compound  symmetry  system  theory  remark  result
HfSi  Pnma  -  RPBE + defect scattering theory  not checked against measurements; only the initial slope, as a whole at.% may add far less; spin-orbit coupling would change it  Δρ_0 per at.% excess Hf, Si-vacancy-compensated, dilute limit 186 μΩ-cm
Al3Hf  I4/mmm  D0₂₂ phase  RPBE + defect scattering theory  not checked against measurements; spin-orbit coupling would change it  ρ_0 per at.% excess Hf (dilute limit, Hf_Al antisite, Wyckoff position 2b) 7.82 μΩ-cm
hafnium disilicide  Cmcm  -  r2SCAN + defect scattering theory  not checked against measurements; may not be converged with the cell's size  dilute-limit defect resistivity per at.% of excess Hf, compensated by vacancies on the Si 4c site whose nearest neighbour is Si, 2.39 Å away 92.7 μΩ-cm